DFT results

- Pd5In (Cmmm): r²SCAN elastic constant C<sub>11</sub> 209 GPa, elastic constant C<sub>12</sub> 154 GPa, elastic constant C<sub>13</sub> 143 GPa, elastic constant C<sub>22</sub> 201 GPa, elastic constant C<sub>23</sub> 159 GPa, elastic constant C<sub>33</sub> 200 GPa
- S2 Sc3 (R-3c, #167): r²SCAN G 29.3 GPa, elastic modulus (E) 79.5 GPa, negative ratio of transverse to axial strain 0.36, mass density 3.32 g/cm3, bulk modulus −V(∂P/∂V) 91.6 GPa, universal anisotropy index A^U 2.2
- C2 In3 Y7 (Cmmm, #65): r²SCAN C 2p electron count per atom (filled states) 3.4, normalized first moment of the occupied C 2p projected density of states about E<sub>F</sub> -2.29 eV
- Mg4 Pt15 Sc1 (P4/mmm, #123): r²SCAN G 89.5 GPa, elastic modulus (E) 235 GPa, negative ratio of transverse to axial strain 0.31, mass density 16.7 g/cm3, bulk modulus −V(∂P/∂V) 208 GPa, universal anisotropy index A^U 0.46
- Cd1 F6 Pu1 (R-3m, #166): r²SCAN+U main component V<sub>zz</sub> of the EFG tensor at Cd -0.56 ×10²¹ V/m², quadrupole asymmetry parameter for cadmium 0.00, main component V<sub>zz</sub> of the EFG tensor at F 7.91 ×10²¹ V/m², quadrupole asymmetry parameter for fluorine 0.05
- Br6 Cr1 Mn1 Tl2 (I4/m, #87): r²SCAN+U+rVV10 ΔE to next VB (same spin) 0.65 eV
- Fe1 Ta1 Zr1 (Imma, #74): r²SCAN fractional change in magnetic moment per fractional change in volume 2.19, bulk modulus −V(∂P/∂V) 146 GPa
- Ge3 La1 (R-3m, #166): r²SCAN La 5d electron count per atom (filled states) 2.2, normalized first moment of the occupied La 5d projected density of states about E<sub>F</sub> -3.30 eV, La 4f electron count per atom (filled states) 0.2, normalized first moment of the occupied La 4f projected density of states about E<sub>F</sub> -1.40 eV, Ge 4s electron count per atom (filled states) 1.5, normalized first moment of the occupied Ge 4s projected density of states about E<sub>F</sub> -8.09 eV
- C3H6ClN3O4 (Cmc21): r²SCAN with spin–orbit coupling valence-band spin-splitting energy 0.00 meV, energy separation of the spin-split conduction bands 0.00 meV
- Cs2NaCmI6 (Fm-3m): r²SCAN+rVV10 absolute local spin moment on curium including SOC 6.64 μ_B, net spin moment with SOC 6.84 μB per formula unit
- NaV2SbO8 (C2/m): r²SCAN m*<sub>h</sub>,b 1.4 m0, hole effective mass at 19° from [101] 1.7 m0
- As4 Cs2 Mg3 Si1 (C222, #21): r²SCAN+rVV10 electron effective mass along [100] 0.34 m0, electron effective mass along [001] 0.38 m0, effective mass of electrons along the crystallographic b axis 3.4 m0